| Compound | Case | Theory | Remark | Segregation energy from the same defect in bulk Al3Sc (negative if bound) [eV] |
|---|---|---|---|---|
| diffusion of the interstitial B along the coincidence interface of Al3Sc(111) with O-terminated α-quartz SiO2(0001) | 3:4 surface unit cells, twist angle 30°, in-plane strain in SiO2 of 1.7% and 1.7% | PBEsol | the same calculation in r2SCAN missed its lab check; an idealized interface; some host atoms leave their sites in the lowest form; depends on the coverage, as the displaced atoms near their own image; a lower structure may exist | -1.83 |
| diffusion of the Al self-interstitial along the coincidence interface of Al3Sc(111) with N-terminated wurtzite AlN(000-1) | 4:13 surface unit cells, twist angle 13.9°, in-plane strain in AlN of 3.2% and 3.2% | r²SCAN | this method missed its lab check; an idealized interface | -2.87 |